1. Cs2RbMg3H9 [#166], -1% uniaxial strain along [11-20]: SevenNet-0 (machine-learned potential) strain energy 0.151 meV/atom, uniaxial tensile stress (negative in compression) -0.296 GPa
2. zinc-blende GaN [F-43m], -1% biaxial strain in the (110) plane: PBEsol+D3 theoretical minimum direct band gap 1.656 eV [experimental value: unstrained GaN (zincblende, F-43m): band gap 3.3 eV (0 K)]
3. Cd3Zn5S5Se3 [#156]: GAM electron effective mass 0.16 mₑ
4. Co4Ni2AlIn5 [I4/mmm]: BEEF-vdW atomic volume 15.0 A^3/atom
5. CaPt6B2 [#191]: SevenNet-0 (machine-learned potential) lowest optical-branch frequency at the BZ center (negative for an imaginary mode) 60.50 cm-1
6. Ta4RhAu3 [#139]: HSE06 atomic volume 16.7 A^3/atom
7. MgCdV2O7 [#5]: PBEsol speed of sound (shear waves, polycrystal) 2.688 km s⁻¹, Θ_D (elastic) 383.0 K
8. CrAlS3 [#36]: PBEsol0 maximum site-projected spin moment 3.048 Bohr magnetons
9. Ga2Al3P3As2 [#44], at 1 GPa: RS-DDH theoretical minimum direct band gap 2.226 eV
10. Hf2TiS3Se2Te [#8]: TM (remark: doubtful: it includes the strain energy of another functional's geometry) ΔH_mix relative to Hf3S3Se2Te (Cm) and Ti3S3Se2Te (Cm) 23.72 meV/atom
11. CaPdTe [F-43m]: GW (G₀W₀@r²SCAN) theoretical minimum direct band gap 0.497 eV
12. Al2Zr2Zn [#139]: PBEsol theoretical bandgap energy 0.00 eV
13. BaHBrCl [#6]: PBEsol ΔE_f -1.88 eV/atom
14. LaLuY2O6 [#6]: LDA atomic volume 13.4 A^3/atom
15. Hg2SiSeS3 [#1]: HSE06 theoretical bandgap energy 1.99 eV
16. NaInTe2 [#166]: PBEsol isotropic shear modulus μ (Hill approximation) 17.65 GPa, E_Hill 44.71 GPa, C11 62.98 GPa, C12 24.20 GPa, C13 18.13 GPa, C33 45.87 GPa
17. MgCdGe2As4 [I-4], +2% uniaxial strain along [100]: PBE0 theoretical minimum direct band gap 1.576 eV, strain energy 1.915 meV/atom, uniaxial tensile stress (negative in compression) 1.255 GPa
18. Sc2InGaS6 [#6]: optB88-vdW atomic volume 23.8 A^3/atom
19. InGa2Al3As6 [#156], +4.5% biaxial strain in the (0001) plane, other dimensions held: r²SCAN (remark: without LO-TO splitting) highest-frequency Γ mode without LO–TO splitting 358 cm-1
20. Ca2AgAuCu2Si4 [#21]: rev-vdW-DF2 atomic volume 17.7 A^3/atom
21. Hf2RuAl3 [#166]: LAK ΔE_f -0.66 eV/atom
22. Bi2WO6 [#41], -2.25% uniaxial strain along [010], other dimensions held: CAM-B3LYP theoretical minimum direct band gap 6.152 eV
23. Sr3VBiO8 [#160]: SevenNet-0 (machine-learned potential) (remark: without LO-TO splitting) highest-frequency Γ mode without LO–TO splitting 805 cm-1
24. TlPN2 [Fd-3m]: HSE06 theoretical bandgap energy 1.97 eV